crystal & symmetry & system & method & substitution energy [eV] \\
\hline
tetragonal W$_6$PtNi & P4/mmm & Mn dopant on a Ni site, 1/4 substitution & r²SCAN & 0.55 \\
trigonal TaSi$_2$ & P3$_1$12 & Sb dopant on a Ta site, 1/9 substitution & PBEsol & 5.40 \\
ordered chalcopyrite ZnSnP$_2$ & - & W dopant on a Sn site, 1/8 substitution & PBEsol & 2.00 \\
rhombohedral BaSrRhGe & R3m & Mg dopant on a Sr site, 1/7 substitution & PBEsol & 0.71 \\